First-principles data

## baddeleyite-type hafnium(IV) oxide, hafnium-site tantalum neighboring hafnium-site tin, charge 0, spin 1/2, about C1 symmetry, nucleus: O with 1 Ta at 2.10 Å, 2 Hf at 2.14 to 2.23 Å and 1 Sn at 2.41 Å, 2.41 Å from the atom with the most spin
hybrid DFT (HSE06) results
remark: this charge is never the stable one; the sign means little, as η is near 1
nuclear quadrupole coupling constant of ¹⁷O: 0.89 MHz
quadrupolar asymmetry parameter η_Q: 0.95

## monoclinic zirconium(IV) oxide, zirconium-site manganese, charge +2, spin 1/2, about C1 symmetry, nucleus: O with 1 Mn at 2.00 Å and 3 Zr at 2.21 to 2.64 Å, 2.0 Å from the atom with the most spin
r2SCAN on HSE06 geometries results
remark: the ground state is unsure; may be spin-contaminated
nuclear quadrupole coupling constant of ¹⁷O: -2.88 MHz
Voronoi atomic spin population ρ: -0.074 electrons

## sapphire (aluminum(III) oxide), aluminum-site zinc neighboring aluminum-site silicon, charge -1, spin 1/2, about C1 symmetry, nucleus: O with 1 Si at 1.74 Å and 3 Al at 1.89 to 2.08 Å, 1.74 Å from the atom with the most spin
hybrid DFT (HSE06) results
remark: this charge is never the stable one; the sign means little, as η is near 1
nuclear quadrupole coupling constant of ¹⁷O: -3.01 MHz
quadrupolar asymmetry parameter η_Q: 0.90